First-principles data

* LiY2CuSe4 (Pmn21): DFT-r2SCAN shear modulus 26 GPa, Young's modulus 68 GPa
* CaCdMn11Al7Si11O44(AsO4) (P1): r2SCAN+U energy above competing phases 17 meV/atom
* Mg3Mn2Ti5N10 (P21/m): DFT-r2SCAN formation energy -1.43 eV/atom
* CaPdO2 (P4/mmm), (001) surface: r2SCAN+rVV10 surface energy 1.13 J/m2
* Au3Ti6N4 (P3m1): DFT-r2SCAN bulk modulus 198 GPa
* Ru2Ir3B3 (P63/mmc), (0001)-oriented surface: RPBE (remark: on the first side of (0001), next to Ir) barrier to splitting gaseous N2 in RPBE 2.36 eV, barrier to splitting adsorbed N2 in RPBE 2.67 eV, transition-state energy for splitting N2 in RPBE 2.36 eV, energy of N2's fragments side by side in RPBE 0.90 eV
* Ag2Hg2SiSe3S2 (C2): G0W0 with spin-orbit coupling computed band gap 1.22 eV
* CaLa5Si12ON21 (P1): DFT-HSE06 formation energy -1.45 eV/atom